Simulation summary

When GdAu2Zn3 in P6/mmm is calculated with r2SCAN meta-GGA, the unscreened plasma energy of free electrons is 5.33 eV, the least unscreened plasma energy over polarisations is 4.74 eV, the lowest plasmon is 10.71 eV, the plasmonic quality −ε1/ε2 at 633 nm is 0.65, the sunlight absorbed by an opaque piece is 34 % and the daylight through a 10 nm film is 38 %. When B3 Bi1 Ni1 O7 in Aem2, #39 is calculated with r2SCAN+U, the mean spins with what they induce (Ni) is 2 μB. We ran r2SCAN+rVV10 shifted to the HSE06 gap on Cs3ZnI5 (cesium zinc iodide) in Pnma, #62 and found that its onset of direct absorption at 1 per μm is 4.39 eV, its calculated onset above band gap is 0.12 eV, its onset of direct absorption at 10 per μm is 4.86 eV, its direct absorption at 589 nm is 0.00 per μm and its efficiency of an ideal solar cell 0.5 μm thick by direct absorption is 0.0 %. When SrYPt4Si4 (strontium yttrium platinum silicide) in P4mm, #99 is calculated with r2SCAN meta-GGA, the wavelength (dip in reflectance) is 430 nm and the reflectance (dip in reflectance) is 33 %. We ran r2SCAN meta-GGA on CrNi2Pt8 in C2/m and found that its plasma frequency is 3.93 eV, its rms Fermi velocity is 3.19 ×10⁵ m/s, its resistivity times mean free path is 11.7 ×10⁻¹⁶ Ω m², its lowest plasma frequency is 3.66 eV, its highest plasma frequency is 4.19 eV and its resistivity times mean free path along best axis is 9.69 ×10⁻¹⁶ Ω m². We ran r2SCAN+rVV10 on CaIn2P2 (calcium indium phosphide) in R-3m, #166 and found that its mean electron effective mass is 0.28 electron masses. We ran r2SCAN meta-GGA on Ba2Ir4In13 in Cmc21 and found that its interband ε2 (0.5 eV) is 51, its interband ε2 (0.75 eV) is 36, its interband ε2 (1 eV) is 31, its interband ε2 (1.25 eV) is 26, its interband ε2 (1.5 eV) is 24 and its interband ε2 (2 eV) is 21. We ran r2SCAN+rVV10 on MoTe2 (molybdenum telluride) in Pmn21, #31 and found that its mean Bader charge (Mo) is 0.65 e and its mean Bader charge (Te) is -0.32 e. We ran r2SCAN meta-GGA on intermetallic Mo4Fe3 in P6/mmm, #191 and found that its field gradient Vzz (Fe) is 2.01 ×10²¹ V/m² and its field gradient's asymmetry (Fe) is 0.13. When Co2FeO4 (cobalt iron oxide) in Imma, #74 is calculated with HSE06 hybrid DFT, the sizes of the largest moments within atomic spheres (Fe) is 4.03 μB, the sizes of the largest moments within atomic spheres (Co) is 2.46 μB and the sizes of the largest moments within atomic spheres (O) is 0.16 μB. When Cs2KRuCl6 (cesium potassium ruthenium chloride) in Fm-3m, #225 is calculated with r2SCAN+rVV10, the energy above hull is 11 meV/atom, the cohesive energy is 3.48 eV/atom and the density is 3.48 g/cm³. We ran r2SCAN shifted to the HSE06 gap on Cm(CN2)Cl in P21/m, #11 and found that its refractive index at 589 nm (at 20° from c) is 1.99, its refractive index at 589 nm (along b) is 2.01 and its refractive index at 589 nm (at 10° from a) is 2.44.